According to r2SCAN+rVV10, Li₄Ba₂TlBi₃ (P-4m2) has a J_s of 0.029 T and a Fermi-level spin polarization of 5 %.
At the r2SCAN+rVV10 level, Rb₃Pu₂HfTe₆ (C2/m) shows a J_s of 0.29 T and a Fermi-level spin polarization of 100 %.
According to r²SCAN, HfNi₉Zn₂ (P4/mmm) has a J_s of 0.24 T and a Fermi-level spin polarization of -65 %.
According to r²SCAN, YScTa₂Ge₂ (P4mm) has a J_s of 0.12 T and a Fermi-level spin polarization of 33 %.
According to r²SCAN, ScTiSi (P-62m) has a J_s of 0.23 T and a Fermi-level spin polarization of -37 %.
According to r²SCAN, Cs₂RbFe(CN)₆ (P2₁/c) has a J_s of 0.032 T.
According to r2SCAN+U, Co₂InSnO₆ (R3) has a J_s of 0.32 T.
At the r2SCAN+rVV10 level, Fr₂CuBrCl₃ (I4mm) shows a J_s of 0.052 T and a Fermi-level spin polarization of -100 %.
According to r²SCAN, K3Cu2ZnF9 (P-3m1) has a J_s of 0.12 T and a Fermi-level spin polarization of -100 %.
At the r²SCAN level, CaEuAuN (Cmcm) shows a J_s of 0.98 T and a Fermi-level spin polarization of 87 %.
At the r²SCAN level, Fe2PtCu (P4/mmm) shows a J_s of 1.47 T and a Fermi-level spin polarization of -62 %.
At the r2SCAN+U level, LiSrVF₆ (P312) shows a J_s of 0.19 T.